Simulation summary

formula & functional & remark & harmonic vibrational heat capacity per unit mass at 100 K [J/(g K)] & harmonic vibrational heat capacity per unit mass at 150 K [J/(g K)] & harmonic vibrational heat capacity per unit mass at 200 K [J/(g K)] & harmonic vibrational heat capacity per unit mass at 250 K [J/(g K)] & harmonic vibrational heat capacity per unit mass at room temperature [J/(g K)] & harmonic vibrational heat capacity per unit mass at 400 K [J/(g K)] \\
\hline
glassy 42.9Al$_{2}$O$_{3}$–47.1MgO–10SiO$_{2}$ (mol%) & r2SCAN+rVV10 & a learned potential made the glass & 0.246 & 0.429 & 0.586 & 0.714 & 0.814 & 0.950 \\